Relaxed structures from a DFT study of a neutral Ge atom on C's site in clean diamond(001)-2×1

They can include metastable forms and reference structures, such as a clean host or a free molecule. Learned potentials proposed many of the starting structures, and made any amorphous part.

A slab (C223GeH16), relaxed in r2SCAN+rVV10 with the first 48 atoms held:
240
Lattice="10.0618 0 0 0 10.0618 0 0 0 25" pbc="T T F"
H 1.184 0 6
H 3.847 0 6
H 6.215 0 6
H 8.878 0 6
H 1.184 2.515 6
H 3.847 2.515 6
H 6.215 2.515 6
H 8.878 2.515 6
H 1.184 5.031 6
H 3.847 5.031 6
H 6.215 5.031 6
H 8.878 5.031 6
H 1.184 7.546 6
H 3.847 7.546 6
H 6.215 7.546 6
H 8.878 7.546 6
C 0.8 0 7.01
C 4.231 0 7.01
C 5.831 0 7.01
C 9.262 0 7.01
C 0.8 2.515 7.01
C 4.231 2.515 7.01
C 5.831 2.515 7.01
C 9.262 2.515 7.01
C 0.8 5.031 7.01
C 4.231 5.031 7.01
C 5.831 5.031 7.01
C 9.262 5.031 7.01
C 0.8 7.546 7.01
C 4.231 7.546 7.01
C 5.831 7.546 7.01
C 9.262 7.546 7.01
C 1.258 1.258 7.785
C 3.773 1.258 7.785
C 6.289 1.258 7.785
C 8.804 1.258 7.785
C 1.258 3.773 7.785
C 3.773 3.773 7.785
C 6.289 3.773 7.785
C 8.804 3.773 7.785
C 1.258 6.289 7.785
C 3.773 6.289 7.785
C 6.289 6.289 7.785
C 8.804 6.289 7.785
C 1.258 8.804 7.785
C 3.773 8.804 7.785
C 6.289 8.804 7.785
C 8.804 8.804 7.785
C 2.516 1.258 8.624
C 7.546 1.258 8.624
C 2.516 3.773 8.624
C 7.546 3.773 8.624
C 2.516 6.289 8.624
C 7.546 6.289 8.624
C 2.516 8.804 8.624
C 7.546 8.804 8.624
C 0 1.258 8.781
C 5.031 1.258 8.781
C 0 3.773 8.781
C 5.031 3.773 8.781
C 0 6.289 8.781
C 5.031 6.289 8.781
C 0 8.804 8.781
C 5.031 8.804 8.781
C 2.516 0 9.547
C 7.546 0 9.547
C 2.516 2.516 9.547
C 7.546 2.516 9.547
C 2.516 5.031 9.547
C 7.546 5.031 9.547
C 2.516 7.546 9.547
C 7.546 7.546 9.547
C 0 0 9.633
C 5.031 0 9.633
C 0 2.516 9.633
C 5.031 2.516 9.633
C 0 5.031 9.633
C 5.031 5.031 9.633
C 0 7.546 9.633
C 5.031 7.546 9.633
C 1.27 0 10.481
C 3.763 0 10.481
C 6.299 0 10.481
C 8.792 0 10.48
C 1.269 2.516 10.48
C 3.763 2.516 10.481
C 6.299 2.516 10.481
C 8.793 2.516 10.48
C 1.269 5.031 10.48
C 3.763 5.031 10.481
C 6.299 5.031 10.481
C 8.793 5.031 10.48
C 1.27 7.546 10.481
C 3.763 7.546 10.481
C 6.299 7.546 10.481
C 8.792 7.546 10.48
C 1.271 1.258 11.369
C 3.762 1.258 11.371
C 6.3 1.259 11.371
C 8.791 1.258 11.369
C 1.271 3.773 11.37
C 3.762 3.773 11.371
C 6.3 3.773 11.371
C 8.791 3.773 11.369
C 1.271 6.288 11.369
C 3.762 6.288 11.371
C 6.3 6.288 11.371
C 8.791 6.288 11.369
C 1.271 8.804 11.369
C 3.762 8.804 11.37
C 6.3 8.804 11.37
C 8.79 8.804 11.369
C 0 1.258 12.257
C 2.517 1.259 12.261
C 5.031 1.259 12.262
C 7.545 1.259 12.26
C 0 3.773 12.257
C 2.517 3.773 12.262
C 5.031 3.773 12.262
C 7.545 3.773 12.26
C 0 6.289 12.257
C 2.517 6.288 12.261
C 5.031 6.287 12.262
C 7.545 6.288 12.26
C 2.519 8.804 12.261
C 5.031 8.804 12.261
C 7.544 8.804 12.26
C 10.061 8.804 12.255
C 2.517 0.002 13.143
C 7.544 0.002 13.143
C 2.517 2.516 13.145
C 7.545 2.517 13.144
C 2.517 5.03 13.145
C 7.545 5.03 13.144
C -0.001 7.548 13.149
C 2.518 7.544 13.143
C 7.544 7.545 13.143
C -0.001 10.06 13.149
C 5.031 0.002 13.157
C 0.001 2.516 13.152
C 5.031 2.517 13.16
C 0.001 5.031 13.152
C 5.031 5.03 13.16
C 5.031 7.545 13.157
C 3.756 0.003 14.042
C 6.306 0.003 14.042
C 8.784 -0.001 14.034
C 1.278 2.515 14.036
C 3.755 2.517 14.047
C 6.307 2.518 14.046
C 8.785 2.515 14.034
C 1.278 5.032 14.036
C 3.755 5.029 14.047
C 6.307 5.028 14.045
C 8.785 5.031 14.034
C 1.276 7.548 14.032
C 3.757 7.543 14.042
C 6.306 7.543 14.042
C 8.784 7.547 14.034
C 1.276 10.06 14.032
C 1.276 1.252 14.918
C 3.755 1.264 14.938
C 6.308 1.265 14.937
C 8.785 1.255 14.92
C 1.28 3.773 14.926
C 3.749 3.773 14.942
C 6.307 3.773 14.94
C 8.786 3.773 14.92
C 1.276 6.295 14.918
C 3.754 6.282 14.938
C 6.308 6.281 14.937
C 8.785 6.291 14.92
C 1.277 8.804 14.921
C 3.752 8.804 14.924
C 6.309 8.804 14.925
C 8.783 8.804 14.922
C 0 1.255 15.738
C 0.001 3.773 15.739
C 0 6.292 15.738
C -0.001 8.804 15.74
C 5.028 8.804 15.736
C 5.037 1.272 15.773
C 5.032 3.773 15.778
C 5.037 6.274 15.773
C 2.504 1.251 15.886
C 7.552 1.256 15.889
C 2.515 3.773 15.903
C 7.553 3.773 15.89
C 2.504 6.296 15.885
C 7.552 6.29 15.89
C 2.512 8.804 15.891
C 7.547 8.804 15.893
C 0 -0.001 16.578
C 0.001 2.513 16.574
C 5.001 2.561 16.642
C 0.001 5.034 16.574
C 5 4.984 16.644
C -0.001 7.548 16.578
C 5.041 7.55 16.577
C 5.04 10.058 16.58
C 7.549 0 16.833
C 2.505 2.491 16.829
C 7.563 2.509 16.819
C 7.563 5.038 16.82
C 2.504 5.056 16.829
C 7.549 7.547 16.833
C 2.513 7.552 16.831
C 2.513 10.056 16.832
C 6.204 0.001 17.632
C 8.893 -0.001 17.636
C 1.165 2.51 17.628
C 3.81 2.453 17.643
C 8.9 2.512 17.627
C 1.164 5.037 17.627
C 8.9 5.034 17.627
C 3.808 5.095 17.644
C 1.168 7.549 17.636
C 6.203 7.545 17.629
C 8.892 7.547 17.636
C 3.863 7.567 17.634
C 3.863 10.042 17.637
C 1.168 10.06 17.636
C 6.257 2.532 17.675
C 6.259 5.014 17.68
C 4.347 6.308 18.248
C 4.343 1.238 18.257
C 0.698 1.257 18.319
C 5.742 1.258 18.335
C 9.362 1.257 18.319
C 0.696 3.773 18.306
C 5.896 3.773 18.331
C 9.361 3.773 18.315
C 0.697 6.29 18.319
C 5.741 6.289 18.336
C 9.363 6.29 18.318
C 0.697 8.804 18.322
C 4.337 8.803 18.326
C 5.743 8.804 18.324
C 9.361 8.804 18.321
Ge 4.005 3.773 19.208

A slab (C223GeH16), relaxed in r2SCAN+rVV10 with the first 48 atoms held:
240
Lattice="10.0618 0 0 0 10.0618 0 0 0 25" pbc="T T F"
H 1.184 0 6
H 3.847 0 6
H 6.215 0 6
H 8.878 0 6
H 1.184 2.515 6
H 3.847 2.515 6
H 6.215 2.515 6
H 8.878 2.515 6
H 1.184 5.031 6
H 3.847 5.031 6
H 6.215 5.031 6
H 8.878 5.031 6
H 1.184 7.546 6
H 3.847 7.546 6
H 6.215 7.546 6
H 8.878 7.546 6
C 0.8 0 7.01
C 4.231 0 7.01
C 5.831 0 7.01
C 9.262 0 7.01
C 0.8 2.515 7.01
C 4.231 2.515 7.01
C 5.831 2.515 7.01
C 9.262 2.515 7.01
C 0.8 5.031 7.01
C 4.231 5.031 7.01
C 5.831 5.031 7.01
C 9.262 5.031 7.01
C 0.8 7.546 7.01
C 4.231 7.546 7.01
C 5.831 7.546 7.01
C 9.262 7.546 7.01
C 1.258 1.258 7.785
C 3.773 1.258 7.785
C 6.289 1.258 7.785
C 8.804 1.258 7.785
C 1.258 3.773 7.785
C 3.773 3.773 7.785
C 6.289 3.773 7.785
C 8.804 3.773 7.785
C 1.258 6.289 7.785
C 3.773 6.289 7.785
C 6.289 6.289 7.785
C 8.804 6.289 7.785
C 1.258 8.804 7.785
C 3.773 8.804 7.785
C 6.289 8.804 7.785
C 8.804 8.804 7.785
C 2.516 1.258 8.624
C 7.546 1.258 8.623
C 2.516 3.773 8.624
C 7.546 3.773 8.623
C 2.516 6.289 8.624
C 7.546 6.289 8.623
C 2.516 8.804 8.624
C 7.546 8.804 8.623
C 0.001 1.258 8.781
C 5.03 1.258 8.781
C 0.001 3.773 8.781
C 5.03 3.773 8.781
C 0.001 6.289 8.781
C 5.03 6.289 8.781
C 0.001 8.804 8.781
C 5.03 8.804 8.781
C 2.516 0 9.547
C 7.546 0 9.546
C 2.516 2.515 9.547
C 7.546 2.515 9.546
C 2.516 5.031 9.547
C 7.546 5.031 9.546
C 2.516 7.546 9.547
C 7.546 7.546 9.546
C 0.001 0 9.633
C 5.03 0 9.633
C 0.001 2.515 9.633
C 5.03 2.515 9.633
C 0.001 5.031 9.633
C 5.03 5.031 9.633
C 0.001 7.546 9.633
C 5.03 7.546 9.633
C 1.27 0 10.481
C 3.762 0.001 10.482
C 6.298 0 10.481
C 8.793 0 10.479
C 1.27 2.515 10.481
C 3.762 2.515 10.482
C 6.298 2.515 10.481
C 8.793 2.515 10.479
C 1.27 5.03 10.481
C 3.762 5.03 10.482
C 6.298 5.03 10.481
C 8.793 5.031 10.479
C 1.271 7.546 10.481
C 3.762 7.546 10.482
C 6.298 7.546 10.48
C 8.793 7.546 10.479
C 1.271 1.258 11.371
C 3.761 1.258 11.372
C 6.299 1.258 11.37
C 8.791 1.258 11.368
C 1.271 3.773 11.371
C 3.761 3.772 11.372
C 6.299 3.773 11.37
C 8.791 3.773 11.368
C 1.272 6.288 11.37
C 3.761 6.288 11.371
C 6.299 6.288 11.369
C 8.792 6.289 11.367
C 1.273 8.805 11.37
C 3.761 8.805 11.371
C 6.299 8.805 11.369
C 8.792 8.804 11.367
C 0 1.258 12.257
C 2.516 1.259 12.264
C 5.029 1.259 12.263
C 7.544 1.258 12.258
C 0 3.773 12.257
C 2.516 3.772 12.264
C 5.029 3.772 12.263
C 7.544 3.773 12.257
C 0.002 6.289 12.256
C 2.518 6.288 12.264
C 5.029 6.287 12.261
C 7.546 6.289 12.255
C 0.002 8.804 12.256
C 2.518 8.805 12.264
C 5.029 8.805 12.261
C 7.546 8.804 12.255
C 2.517 0.003 13.148
C 7.544 0 13.137
C 7.542 2.515 13.141
C -0.001 5.033 13.15
C 2.517 5.028 13.148
C 7.544 5.031 13.137
C 2.52 7.546 13.146
C 7.549 7.546 13.136
C -0.001 10.06 13.15
C 5.029 0.003 13.16
C 2.516 2.515 13.15
C 5.028 2.515 13.163
C 10.06 2.515 13.152
C 5.029 5.028 13.16
C 0.006 7.546 13.151
C 5.032 7.546 13.155
C 6.308 0.002 14.037
C 1.275 2.515 14.04
C 6.304 2.515 14.044
C 8.779 2.515 14.031
C 1.275 5.033 14.037
C 6.308 5.029 14.037
C 8.782 5.032 14.028
C 1.286 7.546 14.042
C 3.757 7.546 14.045
C 6.312 7.546 14.032
C 8.791 7.546 14.028
C 1.275 10.059 14.037
C 8.782 10.06 14.028
C 3.753 0.006 14.052
C 3.752 2.515 14.056
C 3.753 5.025 14.052
C 1.265 1.248 14.922
C 6.305 1.257 14.933
C 8.773 1.255 14.915
C 1.265 3.783 14.922
C 6.305 3.774 14.933
C 8.773 3.776 14.915
C 1.286 6.287 14.931
C 3.759 6.284 14.935
C 6.316 6.288 14.917
C 8.791 6.291 14.913
C 1.286 8.805 14.931
C 3.759 8.808 14.935
C 6.316 8.805 14.917
C 8.792 8.802 14.914
C 3.751 1.267 14.955
C 3.751 3.764 14.955
C 10.04 1.253 15.734
C 10.04 3.778 15.734
C 0.007 6.29 15.741
C 5.043 6.283 15.743
C 0.007 8.803 15.741
C 5.043 8.809 15.743
C 5.038 1.268 15.782
C 5.038 3.763 15.782
C 2.49 1.253 15.905
C 7.54 1.256 15.89
C 2.49 3.777 15.905
C 7.54 3.775 15.89
C 2.527 6.286 15.913
C 7.562 6.292 15.872
C 2.527 8.806 15.913
C 7.562 8.8 15.872
C 5.052 0.002 16.598
C 5.05 2.515 16.639
C 9.992 2.515 16.563
C 5.052 5.029 16.598
C 10.06 5.033 16.576
C 0.009 7.546 16.58
C 5.055 7.546 16.563
C 10.06 10.06 16.576
C 2.329 2.515 16.79
C 7.531 2.515 16.849
C 7.563 5.045 16.809
C 7.567 7.546 16.809
C 7.563 10.048 16.809
C 2.528 0.002 16.871
C 2.528 5.029 16.871
C 2.531 7.546 16.851
C 1.046 2.515 17.574
C 8.85 2.515 17.628
C 8.888 5.041 17.624
C 6.251 5.052 17.613
C 1.175 7.546 17.649
C 3.896 7.546 17.637
C 6.24 7.546 17.602
C 8.899 7.546 17.626
C 6.251 10.04 17.613
C 8.888 10.052 17.624
C 1.164 0.003 17.652
C 6.223 2.515 17.717
C 1.164 5.028 17.652
C 3.933 5.087 17.683
C 3.933 10.006 17.683
Ge 3.662 2.515 18.091
C 0.657 1.265 18.312
C 9.328 1.252 18.308
C 0.656 3.766 18.311
C 9.329 3.779 18.306
C 0.695 6.287 18.33
C 4.389 6.334 18.312
C 5.792 6.312 18.304
C 9.358 6.292 18.317
C 0.695 8.806 18.33
C 4.389 8.758 18.313
C 5.792 8.781 18.304
C 9.358 8.801 18.317
C 5.827 1.19 18.377
C 5.827 3.841 18.377
C 4.475 1.005 18.63
C 4.475 4.026 18.63

A slab (C223GeH16), relaxed in r2SCAN+rVV10 with the first 48 atoms held:
240
Lattice="10.0618 0 0 0 10.0618 0 0 0 25" pbc="T T F"
H 1.184 0 6
H 3.847 0 6
H 6.215 0 6
H 8.878 0 6
H 1.184 2.515 6
H 3.847 2.515 6
H 6.215 2.515 6
H 8.878 2.515 6
H 1.184 5.031 6
H 3.847 5.031 6
H 6.215 5.031 6
H 8.878 5.031 6
H 1.184 7.546 6
H 3.847 7.546 6
H 6.215 7.546 6
H 8.878 7.546 6
C 0.8 0 7.01
C 4.231 0 7.01
C 5.831 0 7.01
C 9.262 0 7.01
C 0.8 2.515 7.01
C 4.231 2.515 7.01
C 5.831 2.515 7.01
C 9.262 2.515 7.01
C 0.8 5.031 7.01
C 4.231 5.031 7.01
C 5.831 5.031 7.01
C 9.262 5.031 7.01
C 0.8 7.546 7.01
C 4.231 7.546 7.01
C 5.831 7.546 7.01
C 9.262 7.546 7.01
C 1.258 1.258 7.785
C 3.773 1.258 7.785
C 6.289 1.258 7.785
C 8.804 1.258 7.785
C 1.258 3.773 7.785
C 3.773 3.773 7.785
C 6.289 3.773 7.785
C 8.804 3.773 7.785
C 1.258 6.289 7.785
C 3.773 6.289 7.785
C 6.289 6.289 7.785
C 8.804 6.289 7.785
C 1.258 8.804 7.785
C 3.773 8.804 7.785
C 6.289 8.804 7.785
C 8.804 8.804 7.785
C 2.515 1.258 8.624
C 7.546 1.258 8.624
C 2.515 3.773 8.624
C 7.546 3.773 8.624
C 2.515 6.289 8.623
C 7.546 6.288 8.623
C 2.515 8.804 8.623
C 7.546 8.804 8.623
C 0 1.258 8.782
C 5.031 1.258 8.782
C 0 3.773 8.782
C 5.031 3.773 8.782
C 0 6.289 8.781
C 5.031 6.289 8.781
C 0 8.804 8.781
C 5.031 8.804 8.781
C 2.515 0 9.547
C 7.546 0 9.547
C 2.515 2.515 9.547
C 7.546 2.515 9.547
C 2.515 5.031 9.547
C 7.546 5.03 9.547
C 2.515 7.546 9.546
C 7.546 7.546 9.544
C 0 0 9.633
C 5.031 0 9.633
C 0 2.515 9.633
C 5.031 2.515 9.633
C 0 5.031 9.633
C 5.031 5.031 9.633
C 0 7.546 9.632
C 5.031 7.546 9.632
C 1.269 0 10.481
C 3.761 0 10.481
C 6.3 0 10.481
C 8.793 0 10.481
C 1.269 2.515 10.482
C 3.762 2.515 10.482
C 6.299 2.515 10.481
C 8.793 2.515 10.481
C 1.269 5.031 10.481
C 3.761 5.031 10.481
C 6.3 5.031 10.481
C 8.793 5.031 10.481
C 1.269 7.546 10.48
C 3.762 7.546 10.48
C 6.301 7.546 10.478
C 8.792 7.546 10.478
C 1.271 1.258 11.372
C 3.76 1.258 11.372
C 6.301 1.258 11.371
C 8.792 1.258 11.371
C 1.271 3.773 11.372
C 3.76 3.773 11.372
C 6.301 3.773 11.371
C 8.792 3.773 11.371
C 1.271 6.289 11.369
C 3.76 6.289 11.369
C 6.302 6.29 11.368
C 8.791 6.29 11.368
C 1.271 8.803 11.369
C 3.76 8.803 11.369
C 6.302 8.803 11.367
C 8.791 8.803 11.367
C 0.001 1.257 12.26
C 2.515 1.257 12.264
C 5.029 1.257 12.26
C 7.546 1.259 12.262
C 0.001 3.774 12.26
C 2.515 3.774 12.264
C 5.029 3.774 12.26
C 7.546 3.772 12.262
C 2.515 6.29 12.262
C 5.032 6.291 12.255
C 7.546 6.288 12.259
C 10.061 6.291 12.255
C 2.515 8.803 12.262
C 5.032 8.802 12.255
C 7.546 8.804 12.259
C 10.061 8.802 12.255
C 7.546 0.002 13.144
C 7.546 2.515 13.147
C 2.515 5.033 13.145
C 5.033 5.038 13.149
C 7.546 5.029 13.144
C 10.06 5.038 13.149
C 2.515 7.546 13.149
C 7.546 7.546 13.14
C 2.515 10.059 13.145
C 5.033 10.055 13.149
C 10.06 10.055 13.149
C 0.003 2.515 13.16
C 2.515 2.515 13.151
C 5.028 2.515 13.16
C 0.002 7.546 13.153
C 5.029 7.546 13.153
C 6.305 0 14.037
C 8.788 0 14.037
C 6.304 2.515 14.042
C 8.789 2.515 14.042
C 1.265 5.041 14.033
C 3.766 5.041 14.033
C 6.305 5.031 14.037
C 8.788 5.031 14.037
C 1.278 7.546 14.047
C 3.752 7.546 14.047
C 6.304 7.546 14.032
C 8.789 7.546 14.032
C 1.265 10.052 14.033
C 3.766 10.052 14.033
C 1.28 2.515 14.05
C 3.751 2.515 14.05
C 1.27 1.232 14.924
C 3.761 1.232 14.924
C 6.305 1.259 14.931
C 8.788 1.259 14.931
C 1.27 3.799 14.924
C 3.761 3.799 14.924
C 6.305 3.772 14.931
C 8.788 3.772 14.931
C 1.277 6.292 14.939
C 3.754 6.292 14.939
C 6.306 6.291 14.92
C 8.787 6.291 14.92
C 1.277 8.801 14.939
C 3.754 8.801 14.939
C 6.306 8.802 14.92
C 8.787 8.802 14.92
C 2.515 1.126 15.826
C 5.032 1.258 15.775
C 10.06 1.258 15.775
C 5.032 3.773 15.775
C 10.06 3.773 15.775
C 2.516 3.905 15.827
C 5.032 6.288 15.753
C 10.061 6.288 15.753
C 5.032 8.805 15.753
C 10.061 8.805 15.753
C 7.546 1.253 15.88
C 7.546 3.778 15.88
C 2.515 6.309 15.933
C 7.546 6.296 15.869
C 2.515 8.784 15.933
C 7.546 8.796 15.869
C 5.047 0.001 16.599
C 10.046 0.001 16.599
C 5.047 5.03 16.599
C 10.046 5.031 16.599
C 5.038 7.546 16.588
C 10.055 7.546 16.588
C 5.075 2.515 16.651
C 10.018 2.515 16.651
C 7.546 2.515 16.815
C 7.546 5.056 16.799
C 7.546 7.546 16.812
C 7.546 10.037 16.798
C 2.516 5.062 16.867
C 2.515 7.546 16.867
C 2.515 10.031 16.867
Ge 2.515 2.515 17.029
C 6.247 5.054 17.615
C 8.846 5.055 17.615
C 6.221 7.546 17.624
C 8.872 7.546 17.624
C 6.247 10.038 17.615
C 8.846 10.038 17.615
C 1.116 0.004 17.689
C 3.915 0.004 17.689
C 6.282 2.515 17.652
C 8.811 2.515 17.652
C 1.116 5.027 17.689
C 3.915 5.027 17.689
C 1.149 7.546 17.665
C 3.882 7.546 17.665
C 0.951 2.515 17.897
C 4.08 2.515 17.897
C 5.876 1.219 18.348
C 9.217 1.219 18.348
C 5.876 3.812 18.348
C 9.217 3.811 18.347
C 0.655 6.294 18.344
C 4.376 6.294 18.343
C 5.775 6.299 18.32
C 9.317 6.299 18.32
C 0.655 8.799 18.344
C 4.376 8.799 18.344
C 5.775 8.794 18.32
C 9.318 8.794 18.319
C 0.532 1.224 18.447
C 4.499 1.224 18.447
C 0.532 3.807 18.446
C 4.499 3.807 18.446

A slab (C223GeH16), relaxed in r2SCAN+rVV10 with the first 48 atoms held:
240
Lattice="10.0618 0 0 0 10.0618 0 0 0 25" pbc="T T F"
H 1.184 0 6
H 3.847 0 6
H 6.215 0 6
H 8.878 0 6
H 1.184 2.515 6
H 3.847 2.515 6
H 6.215 2.515 6
H 8.878 2.515 6
H 1.184 5.031 6
H 3.847 5.031 6
H 6.215 5.031 6
H 8.878 5.031 6
H 1.184 7.546 6
H 3.847 7.546 6
H 6.215 7.546 6
H 8.878 7.546 6
C 0.8 0 7.01
C 4.231 0 7.01
C 5.831 0 7.01
C 9.262 0 7.01
C 0.8 2.515 7.01
C 4.231 2.515 7.01
C 5.831 2.515 7.01
C 9.262 2.515 7.01
C 0.8 5.031 7.01
C 4.231 5.031 7.01
C 5.831 5.031 7.01
C 9.262 5.031 7.01
C 0.8 7.546 7.01
C 4.231 7.546 7.01
C 5.831 7.546 7.01
C 9.262 7.546 7.01
C 1.258 1.258 7.785
C 3.773 1.258 7.785
C 6.289 1.258 7.785
C 8.804 1.258 7.785
C 1.258 3.773 7.785
C 3.773 3.773 7.785
C 6.289 3.773 7.785
C 8.804 3.773 7.785
C 1.258 6.289 7.785
C 3.773 6.289 7.785
C 6.289 6.289 7.785
C 8.804 6.289 7.785
C 1.258 8.804 7.785
C 3.773 8.804 7.785
C 6.289 8.804 7.785
C 8.804 8.804 7.785
C 2.515 1.258 8.624
C 7.546 1.258 8.624
C 2.515 3.773 8.624
C 7.546 3.773 8.624
C 2.515 6.289 8.624
C 7.546 6.289 8.624
C 2.515 8.804 8.624
C 7.546 8.804 8.624
C 0 1.258 8.781
C 5.031 1.258 8.782
C 0 3.773 8.781
C 5.031 3.773 8.782
C 0 6.288 8.781
C 5.031 6.289 8.781
C 0 8.804 8.781
C 5.031 8.804 8.781
C 2.515 0 9.547
C 7.546 0 9.547
C 2.515 2.515 9.548
C 7.546 2.515 9.548
C 2.515 5.031 9.547
C 7.546 5.031 9.547
C 2.515 7.546 9.546
C 7.547 7.546 9.546
C 0 0.001 9.633
C 5.031 0 9.633
C 0 2.515 9.633
C 5.031 2.515 9.634
C 0 5.03 9.633
C 5.031 5.031 9.633
C 0 7.546 9.631
C 5.031 7.546 9.632
C 1.268 0 10.481
C 3.762 0 10.481
C 6.299 0 10.481
C 8.794 0 10.481
C 1.268 2.515 10.482
C 3.762 2.515 10.482
C 6.299 2.515 10.482
C 8.793 2.515 10.482
C 1.268 5.03 10.481
C 3.762 5.031 10.481
C 6.299 5.031 10.481
C 8.794 5.03 10.481
C 1.267 7.546 10.479
C 3.762 7.546 10.48
C 6.3 7.546 10.48
C 8.795 7.546 10.479
C 1.27 1.259 11.372
C 3.761 1.258 11.372
C 6.301 1.258 11.372
C 8.792 1.259 11.372
C 1.27 3.772 11.372
C 3.761 3.773 11.372
C 6.301 3.773 11.372
C 8.792 3.772 11.372
C 1.269 6.29 11.368
C 3.76 6.289 11.369
C 6.302 6.289 11.369
C 8.793 6.29 11.368
C 1.269 8.803 11.368
C 3.76 8.803 11.369
C 6.302 8.803 11.369
C 8.793 8.803 11.368
C 0 1.258 12.262
C 2.516 1.257 12.262
C 5.031 1.257 12.263
C 7.546 1.257 12.262
C 0 3.773 12.262
C 2.516 3.774 12.262
C 5.031 3.774 12.263
C 7.546 3.774 12.262
C 0 6.289 12.26
C 2.512 6.291 12.256
C 5.031 6.29 12.259
C 7.55 6.291 12.256
C 0 8.804 12.26
C 2.512 8.802 12.256
C 5.031 8.803 12.259
C 7.55 8.802 12.256
C 2.518 2.515 13.149
C 7.544 2.515 13.149
C 2.511 5.037 13.137
C 7.551 5.037 13.137
C 2.514 7.546 13.14
C 7.548 7.546 13.14
C 2.511 10.056 13.137
C 7.551 10.056 13.137
C 0 0.001 13.158
C 0 2.515 13.16
C 5.031 2.515 13.163
C 0 5.03 13.158
C 5.031 5.034 13.155
C 0 7.546 13.155
C 5.031 7.546 13.156
C 5.031 10.059 13.155
C 1.281 2.515 14.044
C 3.758 2.515 14.05
C 6.304 2.515 14.05
C 8.781 2.515 14.044
C 1.279 5.032 14.041
C 3.739 5.043 14.031
C 6.322 5.043 14.031
C 8.783 5.032 14.041
C 1.278 7.546 14.038
C 3.75 7.546 14.039
C 6.312 7.546 14.039
C 8.784 7.546 14.038
C 1.279 10.06 14.041
C 3.739 10.05 14.031
C 6.322 10.05 14.031
C 8.783 10.06 14.041
C 3.745 1.235 14.925
C 6.317 1.235 14.925
C 1.279 1.258 14.933
C 8.782 1.258 14.933
C 1.279 3.773 14.933
C 3.745 3.795 14.925
C 6.317 3.795 14.925
C 8.782 3.773 14.933
C 1.279 6.29 14.928
C 3.749 6.295 14.931
C 6.313 6.295 14.931
C 8.783 6.29 14.928
C 1.279 8.803 14.928
C 3.749 8.798 14.931
C 6.313 8.798 14.931
C 8.783 8.803 14.928
C 5.031 1.102 15.688
C 0 1.256 15.744
C 0 3.775 15.744
C 5.031 3.928 15.688
C 0 6.29 15.744
C 0 8.803 15.744
C 5.031 6.314 15.757
C 5.031 8.778 15.757
C 2.512 1.252 15.92
C 7.549 1.252 15.92
C 2.512 3.779 15.92
C 7.549 3.779 15.921
C 2.513 6.292 15.901
C 7.548 6.292 15.901
C 2.513 8.801 15.901
C 7.548 8.801 15.901
C 0 2.516 16.577
C 0 5.033 16.581
C 5.031 5.079 16.588
C 0 7.546 16.582
C 5.031 7.546 16.582
C 5.031 10.013 16.587
C 0 10.06 16.581
Ge 5.031 2.515 16.811
C 2.514 5.036 16.846
C 7.548 5.036 16.846
C 2.516 7.546 16.846
C 7.546 7.546 16.846
C 2.514 10.057 16.846
C 7.548 10.057 16.845
C 2.46 2.516 16.897
C 7.601 2.516 16.897
C 3.857 0.019 17.644
C 6.204 0.02 17.644
C 1.126 2.516 17.632
C 8.936 2.516 17.632
C 1.166 5.034 17.647
C 3.857 5.012 17.645
C 6.205 5.012 17.645
C 8.896 5.034 17.647
C 1.166 7.546 17.646
C 3.869 7.546 17.639
C 6.193 7.547 17.638
C 8.896 7.546 17.646
C 1.166 10.059 17.647
C 8.896 10.059 17.647
C 3.581 2.516 18.047
C 6.48 2.516 18.047
C 0.685 1.254 18.323
C 9.377 1.254 18.323
C 0.685 3.777 18.323
C 9.377 3.777 18.323
C 0.687 6.29 18.325
C 4.341 6.285 18.328
C 5.721 6.285 18.328
C 9.375 6.29 18.325
C 0.687 8.803 18.325
C 4.341 8.808 18.328
C 5.721 8.808 18.328
C 9.375 8.803 18.325
C 4.212 1.265 18.415
C 5.849 1.265 18.413
C 4.212 3.766 18.414
C 5.851 3.767 18.416
